| Compound | Space group | Theory | Remark | Excess enthalpy over a mechanical mixture of I4/mmm YMn<sub>2</sub>Si<sub>2</sub> and I4/mmm YMn<sub>2</sub>Sn<sub>2</sub> [meV per atom] |
|---|---|---|---|---|
| orthorhombic YMn2SnSi | #63 | AM05 | doubtful: it includes the strain energy of another functional's geometry | 106.9 |